Computed values

We ran PBE0@PBE on an isolated sheet of Sb4SeTe5 (#8) (1 layer thick) (remark: doubtful) and found that its valence band maximum below the vacuum level is 5.54 eV.